{"formula": "bare Cu(111)", "case": "reaction Ru(EtCp)2 → Ru(EtCp)* + EtCp* (Ru(EtCp)2 = bis(ethylcyclopentadienyl)ruthenium) at a full inhibitor layer of 1,3-diisopropylimidazol-2-ylidene (bound by IiPr → IiPr*; 1.3 per nm²), 1.48 nm² cell", "xc": "r2SCAN+rVV10", "Bader charge of the reacting Cu atom at the transition state [e]": 0.09, "Bader charge of the reacting Ru atom at the transition state [e]": 0.38}